Calculated properties

- LiY<sub>2</sub>CuSe<sub>4</sub> (R3m): DFT (r2SCAN) modulus of rigidity (G) 25 GPa, elastic modulus (E) 65 GPa
- Al<sub>2</sub>TeSe<sub>2</sub> (I4<sub>1</sub>md): r2SCAN+rVV10 modulus of rigidity (G) 20 GPa, elastic modulus (E) 49 GPa
- CuAlSnS<sub>4</sub> (I-4): DFT (r2SCAN) modulus of rigidity (G) 26 GPa, elastic modulus (E) 66 GPa
- Ca<sub>2</sub>CoSi (P4/nmm): DFT (r2SCAN) modulus of rigidity (G) 26 GPa, elastic modulus (E) 62 GPa
- RbNbO<sub>3</sub> (rubidium niobate) (P4mm): DFT (r2SCAN) modulus of rigidity (G) 32 GPa, elastic modulus (E) 83 GPa
- NaBa<sub>12</sub>Ag<sub>6</sub> (Im-3): DFT (r2SCAN) modulus of rigidity (G) 6 GPa, elastic modulus (E) 15 GPa
- LiPd<sub>4</sub> (I4/m): DFT (r2SCAN) modulus of rigidity (G) 49 GPa, elastic modulus (E) 133 GPa
- Pt<sub>2</sub>Hf<sub>8</sub>N<sub>7</sub> (R-3m): DFT (r2SCAN) modulus of rigidity (G) 105 GPa, elastic modulus (E) 275 GPa
- BiScS<sub>3</sub> (R3c): DFT (r2SCAN) modulus of rigidity (G) 26 GPa, elastic modulus (E) 69 GPa
- Sr<sub>6</sub>Mn<sub>2</sub>TiGe<sub>3</sub>O<sub>18</sub> (P3m1): DFT (r2SCAN) modulus of rigidity (G) 129 GPa, elastic modulus (E) 316 GPa
- Hf<sub>6</sub>Zr<sub>8</sub>Pd<sub>7</sub> (I4/mmm): DFT (PBEsol) modulus of rigidity (G) 56 GPa, elastic modulus (E) 149 GPa
- KCu<sub>2</sub>H<sub>3</sub>P<sub>2</sub>O<sub>8</sub>F<sub>2</sub> (C2/m): DFT (r2SCAN) modulus of rigidity (G) 26 GPa, elastic modulus (E) 65 GPa
- PrRhS<sub>3</sub> (Pnma): DFT (r2SCAN) modulus of rigidity (G) 43 GPa, elastic modulus (E) 112 GPa
- NiGe<sub>2</sub> (nickel digermanide) (Cmce): DFT (r2SCAN) modulus of rigidity (G) 52 GPa, elastic modulus (E) 136 GPa
- rhombohedral rubidium germanium iodide: r2SCAN+rVV10 modulus of rigidity (G) 8 GPa, elastic modulus (E) 21 GPa
- ordered Mg<sub>0.25</sub>Zn<sub>0.75</sub>Se (P-43m): r2SCAN+rVV10 modulus of rigidity (G) 25 GPa, elastic modulus (E) 67 GPa